Computed values

At the r²SCAN level, MgRh4NiIn2 (space group P4/mmm) shows a density of states within about 0.4 eV of the Fermi level of 0.486 states/eV per atom, a spin polarisation near the Fermi level of -47.45 % and a largest spin moment on one atom of 1.158 μB.
At the HSE level, Ag2Cu3NiSn2 (space group Pm) shows a density of states within about 0.4 eV of the Fermi level of 0.278 states/eV per atom.